Calculated properties

YMn4Pt2Ge2 (I4/mmm) by r²SCAN+rVV10 → largest atomic magnetic moment 3.80 μB, μ_0M_s 0.00 T, magnitude of the spin polarisation of the Fermi-level density of states 0.0 %, ferromagnetic stabilization energy relative to the lowest competing magnetic order -97 meV per magnetic atom
Ba2 H6 Li1 Na1 (Pmmn) by r2SCAN meta-GGA → formation energy -0.48 eV/atom